Compound & Symmetry & Method & Shear elastic modulus [GPa] & E [GPa] \\
\hline
AsCd2Ge2P3 & C2, #5 & r²SCAN+rVV10 & 37 & 94 \\